Computed values

silver copper fluoride (Ag3Cu2F7) (I4/mmm) (at 16 GPa) was studied in CHGNet 0.3.0 (machine-learned potential), where its volume equals 11.7 Å³/atom.
Ti6AlGa2N3 (C2/m) was studied in PET-MAD-S 1.6 (machine-learned potential), where its volume equals 13.0 Å³/atom.